[HSE06 on r2SCAN geometries] a-GaZnO (Ga:Zn = 2:1), Ga atom (bonded to 4 O; 3.82 Å from the defect) at an O vacancy holding two H (charge +2; as one H on metal and a hydroxyl; the missing O was bonded to 2 Ga and 2 Zn; nearest metals Ga at 1.7 Å, Ga at 2.3 Å, Zn at 2.4 Å, Zn at 2.5 Å and Ga at 3.5 Å) (remark: such values missed their lab check; a learned potential made the glass): C_Q(⁷¹Ga) = -12.7 MHz
[LAK on r2SCAN geometries] amorphous In-Ga-Zn-O (In:Ga:Zn = 1:4:1), Ga atom (bonded to 5 O; 2.79 Å from the defect) at interstitial H (charge +1; as a hydroxyl; nearest metals Ga at 2.4 Å, Ga at 2.4 Å, Ga at 2.8 Å, Zn at 2.9 Å and Ga at 3.0 Å) (remark: such values missed their lab check; a learned potential made the glass): C_Q(⁷¹Ga) = -17.4 MHz
[r2SCAN] amorphous Ga2O3, Ga atom (bonded to 4 O at 1.80 to 1.90 Å) (the lower in coupling of 2 such), defect-free, quenched sample 8 (remark: such values missed their lab check; a learned potential made the glass; the sign means little, as η is near 1): C_Q(⁷¹Ga) = 18.4 MHz, asymmetry parameter η of the electric field gradient tensor = 0.94
[LAK on r2SCAN geometries] a-InGaO (In:Ga = 1:2), Ga atom (bonded to 4 O; 3.42 Å from the defect) at an O vacancy (charge +2; the missing O was bonded to 2 In and 1 Ga; nearest metals Ga at 2.0 Å, In at 2.1 Å, In at 2.5 Å, In at 3.0 Å and In at 3.2 Å) (remark: such values missed their lab check; a learned potential made the glass; the sign means little, as η is near 1): C_Q(⁷¹Ga) = 14.8 MHz
[r2SCAN] a-GaZnO (Ga:Zn = 5:1), Ga atom (bonded to 4 O; 3.79 Å from the defect) at interstitial H (charge -1; as H on metal; nearest metals Ga at 1.6 Å, Ga at 2.7 Å, Ga at 3.2 Å, Ga at 3.2 Å and Zn at 3.4 Å) (remark: such values missed their lab check; a learned potential made the glass; usually not the lowest form at this charge; includes a lasting rearrangement of the glass): C_Q(⁷¹Ga) = -23.1 MHz, asymmetry parameter η of the electric field gradient tensor = 0.73
[r2SCAN] a-InGaO (In:Ga = 1:5), Ga atom (bonded to 5 O at 1.87 to 1.99 Å), pristine, quenched model 6 (remark: such values missed their lab check; a learned potential made the glass): C_Q(⁷¹Ga) = -11.4 MHz, asymmetry parameter η of the electric field gradient tensor = 0.25
[r2SCAN] amorphous In-Ga-Zn-O (In:Ga:Zn = 2:3:1), Ga atom (bonded to 5 O; 3.94 Å from the defect) at an O vacancy (charge +2; the missing O was bonded to 2 In, 1 Ga and 1 Zn; nearest metals In at 2.0 Å, Zn at 2.0 Å, In at 2.4 Å, Ga at 2.6 Å and Ga at 3.6 Å) (remark: such values missed their lab check; a learned potential made the glass): C_Q(⁷¹Ga) = -20.4 MHz, asymmetry parameter η of the electric field gradient tensor = 0.52